{"compound": "the gas-phase ligand exchange SiCl(CH3)3 + BH3 → SiH(CH3)3 + BH2Cl", "method": "ωB97X-D3(BJ)", "entropy of the singlet transition state relative to the separated reactants at 298 K and 1 bar [J/(mol K)]": -144.2, "vibrational zero-point component of Δ‡H on the singlet PES referenced to the separated reactants [kJ/mol]": 14.1}
{"compound": "gas-phase protolysis Pt(acac)2 + N2H4 → Pt(NH2NH)(acac) + Hacac", "system": "Hacac: acetylacetone (enol), acac: acetylacetonate", "method": "ωB97X-D3(BJ)", "entropy of the singlet transition state relative to the separated reactants at 298 K and 1 bar [J/(mol K)]": -159.6, "vibrational zero-point component of Δ‡H on the singlet PES referenced to the separated reactants [kJ/mol]": 0.5}
{"compound": "silyl-transfer reaction RuCl₂(CO)₃ + SiH₄ → Ru(SiH₃)Cl(CO)₃ + HCl in the gas phase", "method": "ωB97X-D3(BJ)", "entropy of the singlet transition state relative to the separated reactants at 298 K and 1 bar [J/(mol K)]": -145.5, "vibrational zero-point component of Δ‡H on the singlet PES referenced to the separated reactants [kJ/mol]": -0.9}
{"compound": "gas-phase reaction CH3CH2OH + SiCl(OSiH3)3 → HCl + Si(OSiH3)3(OCH2CH3)", "system": "second reactant: a molecular model of a chloride; surface modeled: silica", "method": "ωB97X-D3(BJ)", "entropy of the singlet transition state relative to the separated reactants at 298 K and 1 bar [J/(mol K)]": -229.9, "vibrational zero-point component of Δ‡H on the singlet PES referenced to the separated reactants [kJ/mol]": 10.1}
{"compound": "vapor-phase ligand metathesis of SiH₂Cl₂ with Zn(C₂H₅)₂ giving SiHCl₂CH₂CH₃ and ZnH(C₂H₅)", "method": "ωB97X-D3(BJ)", "entropy of the singlet transition state relative to the separated reactants at 298 K and 1 bar [J/(mol K)]": -187.5, "vibrational zero-point component of Δ‡H on the singlet PES referenced to the separated reactants [kJ/mol]": 3.9}
{"compound": "the gas-phase protolysis Rh(CH2CHCH2)3 + (CH3)2NNH2 → Rh(CH3N(CH3)NH)(CH2CHCH2)2 + CH3CHCH2", "method": "ωB97X-D3(BJ)", "entropy of the singlet transition state relative to the separated reactants at 298 K and 1 bar [J/(mol K)]": -201.6, "vibrational zero-point component of Δ‡H on the singlet PES referenced to the separated reactants [kJ/mol]": -6.3}
{"compound": "gas-phase reaction Mo(CO)5 + SiH3OH → MoH(OSiH3)(CO)5", "system": "second reactant: a molecular model of a lone silanol, in its smallest model; surface modeled: silica", "method": "ωB97X-D3(BJ)", "entropy of the singlet transition state relative to the separated reactants at 298 K and 1 bar [J/(mol K)]": -157.3, "vibrational zero-point component of Δ‡H on the singlet PES referenced to the separated reactants [kJ/mol]": -8.5}
{"compound": "the gas-phase protolysis Ir(EtCp)(chd) + CH3OH → Ir(CH3O)(chd) + EtCpH", "system": "EtCpH: 1-ethylcyclopentadiene, chd: 1,3-cyclohexadiene", "method": "ωB97X-D3(BJ)", "entropy of the singlet transition state relative to the separated reactants at 298 K and 1 bar [J/(mol K)]": -163.9, "vibrational zero-point component of Δ‡H on the singlet PES referenced to the separated reactants [kJ/mol]": -10.3}
{"compound": "bimolecular gas-phase abstraction step SiH₃ + GeCl₂ → SiH₃Cl + GeCl", "method": "ωB97X-D3(BJ)", "Δ‡S at 298 K and 1 bar (doublet PES, referenced to separated reactants) [J/(mol K)]": -147.9, "vibrational zero-point component of Δ‡H on the doublet PES referenced to the separated reactants [kJ/mol]": 10.0}
{"compound": "gas-phase abstraction Ru(PhEt)(chd) + H → Ru(cyclo[CH2CHCHCHCHCH])(PhEt) + H2", "system": "PhEt: ethylbenzene, chd: 1,3-cyclohexadiene", "method": "ωB97X-D3(BJ)", "Δ‡S at 298 K and 1 bar (doublet PES, referenced to separated reactants) [J/(mol K)]": -102.7, "vibrational zero-point component of Δ‡H on the doublet PES referenced to the separated reactants [kJ/mol]": -6.4}
{"compound": "the gas-phase ligand exchange HfI4 + SiH3N(CH3)2 → Hf(N(CH3)2)I3 + SiH3I", "method": "ωB97X-D3(BJ)", "entropy of the singlet transition state relative to the separated reactants at 298 K and 1 bar [J/(mol K)]": -186.6, "vibrational zero-point component of Δ‡H on the singlet PES referenced to the separated reactants [kJ/mol]": 4.6}
{"compound": "gas-phase reaction SiCl3(CH2CH2CH3) + Si(OCH3)(OSiH3)3 → SiCl2(OCH3)(CH2CH2CH3) + SiCl(OSiH3)3", "system": "second reactant: a molecular model of a methoxy group; surface modeled: silica", "method": "ωB97X-D3(BJ)", "entropy of the singlet transition state relative to the separated reactants at 298 K and 1 bar [J/(mol K)]": -260.5, "vibrational zero-point component of Δ‡H on the singlet PES referenced to the separated reactants [kJ/mol]": 10.5}
{"compound": "gas-phase reaction SiCl3(CH2CH2CH3) + Si(OH)(OSiH3)3 → SiCl2(OH)(CH2CH2CH3) + SiCl(OSiH3)3", "system": "second reactant: a molecular model of a lone silanol; surface modeled: silica", "method": "ωB97X-D3(BJ)", "entropy of the singlet transition state relative to the separated reactants at 298 K and 1 bar [J/(mol K)]": -244.3, "vibrational zero-point component of Δ‡H on the singlet PES referenced to the separated reactants [kJ/mol]": 9.4}
{"compound": "gas-phase ligand exchange Ni(CH2CHCH2)Cp + SiH2Cl2 → NiCpCl + SiH2ClCH2CHCH2", "method": "ωB97X-D3(BJ)", "remark": "spin-contaminated", "entropy of the singlet transition state relative to the separated reactants at 298 K and 1 bar [J/(mol K)]": -170.9, "vibrational zero-point component of Δ‡H on the singlet PES referenced to the separated reactants [kJ/mol]": 2.3}
{"compound": "O-transfer channel of the gas-phase MoOCl₃ + CO reaction leading to MoCl₃ + CO₂", "method": "ωB97X-D3(BJ)", "Δ‡S at 298 K and 1 bar (doublet PES, referenced to separated reactants) [J/(mol K)]": -166.3, "vibrational zero-point component of Δ‡H on the doublet PES referenced to the separated reactants [kJ/mol]": 6.2}
{"compound": "gas-phase reaction HfCpCl3 + SiH(NH2)3 → HfHCl3 + Si(NH2)3(cyclo[CHCHCHCHCH])", "system": "second reactant: a molecular model of a hydride on nitride; surface modeled: silicon nitride", "method": "ωB97X-D3(BJ)", "remark": "another of the model's groups binds in the highest saddle, which may lie too low", "entropy of the singlet transition state relative to the separated reactants at 298 K and 1 bar [J/(mol K)]": -218.6, "vibrational zero-point component of Δ‡H on the singlet PES referenced to the separated reactants [kJ/mol]": 7.4}
{"compound": "vapor-phase ligand metathesis of WF₆ with SiH₂I₂ giving WF₅I and SiH₂FI", "method": "ωB97X-D3(BJ)", "entropy of the singlet transition state relative to the separated reactants at 298 K and 1 bar [J/(mol K)]": -172.4, "vibrational zero-point component of Δ‡H on the singlet PES referenced to the separated reactants [kJ/mol]": 4.7}
{"compound": "formation of SiH(CH₃)₂(N(CH₃)₂) and BH₂CH₃ by gas-phase ligand metathesis of Si(CH₃)₃(N(CH₃)₂) with BH₃", "method": "ωB97X-D3(BJ)", "entropy of the singlet transition state relative to the separated reactants at 298 K and 1 bar [J/(mol K)]": -176.1, "vibrational zero-point component of Δ‡H on the singlet PES referenced to the separated reactants [kJ/mol]": 18.3}
{"compound": "gas-phase protolysis NiCp2 + CH3OH → Ni(CH3O)Cp + CpH", "method": "ωB97X-D3(BJ)", "ΔS‡(298 K, 1 bar) from separated reactants on the triplet surface [J/(mol K)]": -141.5, "ZPE(TS) − ZPE(separated reactants) for the triplet channel [kJ/mol]": -8.4}
{"compound": "gas-phase reaction Si(CH3)2(N(CH3)2)2 + SiH(OSiH3)3 → SiH(CH3)2(N(CH3)2) + Si(OSiH3)3(N(CH3)2)", "system": "second reactant: a molecular model of a hydride; surface modeled: silica", "method": "ωB97X-D3(BJ)", "entropy of the singlet transition state relative to the separated reactants at 298 K and 1 bar [J/(mol K)]": -233.1, "vibrational zero-point component of Δ‡H on the singlet PES referenced to the separated reactants [kJ/mol]": 11.9}
{"compound": "gas-phase oxidative addition of H₂O to RhH(CO)₃ to form RhH₂(OH)(CO)₃", "method": "ωB97X-D3(BJ)", "entropy of the singlet transition state relative to the separated reactants at 298 K and 1 bar [J/(mol K)]": -140.0, "vibrational zero-point component of Δ‡H on the singlet PES referenced to the separated reactants [kJ/mol]": -1.1}
{"compound": "gas-phase oxidative addition of SiH₂Cl₂ to Co(CO)₃ to form Co(SiH₂Cl)Cl(CO)₃", "method": "ωB97X-D3(BJ)", "Δ‡S at 298 K and 1 bar (doublet PES, referenced to separated reactants) [J/(mol K)]": -168.9, "vibrational zero-point component of Δ‡H on the doublet PES referenced to the separated reactants [kJ/mol]": 2.7}
{"compound": "gas-phase reaction Al(CH3CH(CH3)O)(CH3)2 + Si(OH)(CH3)(OSiH3)2 → Al(OSi(CH3)(OSiH3)2)(CH3CH(CH3)O)(CH3) + CH4", "system": "second reactant: a molecular model of a silanol beside a methyl; surface modeled: a low-k organosilicate", "method": "ωB97X-D3(BJ)", "entropy of the singlet transition state relative to the separated reactants at 298 K and 1 bar [J/(mol K)]": -256.7, "vibrational zero-point component of Δ‡H on the singlet PES referenced to the separated reactants [kJ/mol]": 2.2}
{"compound": "the gas-phase reaction MoCl5 + Si(OOH)(OSiH3)3 → Mo(OOSi(OSiH3)3)Cl4 + HCl", "system": "second reactant: a molecular model of a hydroperoxide; surface modeled: silica", "method": "ωB97X-D3(BJ)", "remark": "another of the model's groups binds in the highest saddle, which may lie too low", "Δ‡S at 298 K and 1 bar (doublet PES, referenced to separated reactants) [J/(mol K)]": -223.4, "vibrational zero-point component of Δ‡H on the doublet PES referenced to the separated reactants [kJ/mol]": -8.3}